At the GGA-PBE level, Ni3Fe4Pd2Co3 (space group P321) shows a magnetic moment per atom of 1.6 Bohr magnetons per atom.
According to HSE03, a (001) surface slab of YN (approx. thickness 7 Å, Gd instead of the outermost Y) has a magnetic moment per atom of 2.3 Bohr magnetons per atom.
According to vdW-DF-cx, a two-dimensional structure of MnCrAl₂O₄Cl₄ (space group Fmm2) (layer count 2) has a magnetic moment per atom of 0.6 Bohr magnetons per atom.
At the HSEsol level, B1 CeTe shows a magnetic moment per atom of 0.5 Bohr magnetons per atom.
According to GGA-PBEsol, a (001) film of NiFe (about 8 Å thick ({311} on the underlying cubic axes), with Ru for the outermost Fe) has a magnetic moment per atom of 1.1 Bohr magnetons per atom.
According to r2SCAN meta-GGA, Ti₂ZrNbO₈ (space group C222) has a magnetic moment per atom of 0.1 Bohr magnetons per atom.
At the RPBE level, TiInO₃ (space group R3c) shows a magnetic moment per atom of 0.2 Bohr magnetons per atom.
At the GGA-PBEsol level, Ag₂CeYSe₄(100) surface (space group C2/m) (12.3 Å thick) shows a magnetic moment per atom of 0.1 Bohr magnetons per atom.